{"formula": "the gas-phase dissociative ionization e⁻ + SiMe2(iPr) → SiMe2⁺ + iPr + 2 e⁻", "xc": "r2SCAN-D4//ωB97X-D3(BJ)", "remark": "not checked against measurements", "thermochemical threshold E_th(0 K) [eV]": 9.89}
{"formula": "polar o-phase ZrO₂ (Pca2_1) doped with Al on 6.25% of cation sites, with 1.56% of the O sites vacant for charge compensation and a further 1.56% vacant uncompensated", "case": "mechanically free, single SQS configuration Zr₃₀Al₂O₆₂, uniform polarization flip, spacer layers turn polar and polar layers turn into spacers", "xc": "HSE06 on r2SCAN+rVV10 geometries", "remark": "not checked against measurements", "ferroelectric switching barrier [meV per formula unit]": 44.6}
{"formula": "HfBr₄ adsorption complex on OH-covered amorphous Al₂O₃, with 7.2 OH groups/nm²", "case": "associative (non-dissociative) adsorption at 0.90 nm⁻²", "xc": "r2SCAN+rVV10", "remark": "one small patch, and a learned potential made the glass; the surface is metastable, as it has a lower form; a bond of the surface opens", "E_def(surface) [eV]": 1.63, "adsorbate strain energy (distortion/interaction analysis) [eV]": 2.69, "interaction energy between the deformed adsorbate and the deformed surface [eV]": -6.82, "ΔE_c,nl on adsorption (nonlocal dispersion term) [eV]": -0.65, "change in vibrational zero-point energy (ZPE) due to adsorption [eV]": 0.02, "maximum harmonic frequency of the adsorbate [1/cm]": 292}
{"formula": "the gas-phase dissociative electron attachment e⁻ + PCl2(OtBu) → PCl(OtBu) + Cl⁻", "xc": "r2SCAN-D4//ωB97X-D3(BJ)", "remark": "not checked against measurements", "thermochemical threshold E_th(0 K) [eV]": -0.14}
{"formula": "anatase TiO₂", "sg": "I4₁/amd", "case": "Mn_Ti, ground-state structure at each charge state q", "xc": "HSE06", "remark": "the supercell may bias an open shell's anisotropy; not checked against measurements", "lowest eigenvalue of the elastic dipole tensor in charge state -2, with the Fermi level at the VBM (positive for lattice expansion) [eV]": 6.9, "median eigenvalue of P_ij for q = -2 and E_F = E_v (positive = lattice expansion) [eV]": 13.8, "largest elastic dipole eigenvalue at charge -2, Fermi energy at the valence-band maximum (positive if the lattice expands) [eV]": 13.8}
{"formula": "*AlHI → *AlH + *I on the Al/Rh-terminated RhAl(110) facet", "xc": "r2SCAN+rVV10//rev-vdW-DF2", "remark": "the same calculation in rev-vdW-DF2 missed its lab check; a bond is so stretched that an adsorbate may be little more than its pieces", "activation energy (E_a) relative to the adsorbed reactant state [eV]": 0.56}
{"formula": "TaN", "sg": "P-6m2", "case": "WC-type phase, under pure shear stress on (11-22) along [11-2-3]", "xc": "r2SCAN", "linear-elastic shear modulus [GPa]": 300}
{"formula": "initially clean Si(100)-p(2×2) (asymmetric dimers) with 8.5 F/nm² added", "case": "recoil ejection of F from the surface, topmost F, bonded to 1 surface Si atom, initial velocity along the outward normal, 1.18 nm² supercell, T = 0 K", "xc": "r2SCAN", "remark": "this method missed its lab check on differences between elements' cohesive energies", "neutral F removal energy at frozen geometry [eV]": 5.74}
{"formula": "strained H/GaN(0001) (ε_∥ = −1.5%, H-covered away from the active site)", "case": "reaction NH2* + H* → NH3(g) (recombinative desorption) at two neighbouring top atoms (Ga-NH2 and Ga-H), three-quarters of the surface atoms H-terminated, A = 1.02 nm² per cell", "xc": "HSE06-D3(BJ)//r2SCAN+rVV10", "remark": "not checked against measurements; the surface rearranged as it relaxed", "ΔE to the non-interacting products (reaction energy) [eV]": 3.03, "ΔE(ads. products), pre-desorption reaction energy [eV]": 1.28, "E_des of the gaseous product [eV]": 1.74}
{"formula": "gas-phase reaction SiH3F → SiH2F + H", "xc": "PBE0-D3(BJ)", "remark": "not checked against measurements", "molar enthalpy of reaction at 298 K [kJ mol⁻¹]": 372.8, "reaction entropy at 298 K and 1 bar [J/(mol K)]": 126}
{"formula": "amorphous InGaZnO₄ with a low mass density of 4.75 g cm⁻³", "case": "O atom (bonded to 1 Ga and 2 Zn; 2.92 Å from the defect) at interstitial H (charge +1; as a hydroxyl; nearest metals Ga at 2.2 Å, Zn at 2.3 Å, Zn at 2.4 Å, In at 3.1 Å and Ga at 3.1 Å)", "xc": "r2SCAN", "remark": "not checked against measurements; a learned potential made the glass; includes a lasting rearrangement of the glass; without the cell's charged background, about 0.2 eV higher per unit of positive charge; with the core hole its sign may differ", "O 1s BE shift (initial state only) vs. mean O BE of the defect-free film [eV]": 0.49, "O 1s BE shift (initial state only, same atom, defective minus pristine) [eV]": -0.08}
{"formula": "H adsorbed on clean Al(100), coverage 3.1 nm⁻²", "case": "1.27 nm² supercell", "xc": "r2SCAN+rVV10", "mean net atomic charge (Bader) of added H with 2 Al neighbours [e]": -0.85, "d(H-Al), mean for added H bonded to 2 Al [Å]": 1.754}
{"formula": "ZrO₂ + 12.5 at.% Y + 6.25 at.% Mo (cation basis), orthorhombic Pbca, antipolar", "case": "cell and ions relaxed to zero stress, single Zr₂₆Y₄Mo₂O₆₄ SQS cell", "xc": "r2SCAN", "remark": "not checked against measurements", "energy referenced to the polar Pca21 structure [meV per formula unit]": 1.9}
{"formula": "amorphous mixed oxide of indium, gallium and zinc in the atomic proportions 1:2:1", "case": "Ga atom (bonded to 4 O; 3.85 Å from the defect) at an O vacancy (charge 0; the missing O was bonded to 3 In and 1 Ga; nearest metals In at 1.3 Å, Ga at 2.0 Å, In at 2.4 Å, In at 2.5 Å and Zn at 3.1 Å)", "xc": "LAK on r2SCAN geometries", "remark": "such values missed their lab check; a learned potential made the glass", "C_Q (e²qQ/h) of ⁷¹Ga [MHz]": 13.0}
{"formula": "solid C8H18Si2 (SMILES C[Si](C)(C)C#C[Si](C)(C)C)", "case": "P21/c phase, molecular solid, 2 formula units in each primitive cell", "xc": "rev-vdW-DF2", "remark": "this method missed its lab check on differences between like compounds; probably too high, as the crystal has no thermal expansion or disorder; a very soft mode may overstate the entropy and pressure", "sublimation entropy ΔS_sub at 298 K and 1 bar [J/(mol K)]": 210}
{"formula": "Re", "sg": "P6₃/mmc", "case": "intrinsic I_2 fault on the (0001) plane, normal strain of +3% across the plane (positive = tensile), σ_⊥ held at the resulting value and its work included", "xc": "LDA on r2SCAN geometries", "remark": "not checked against measurements", "fault energy per unit area [mJ/m²]": 203}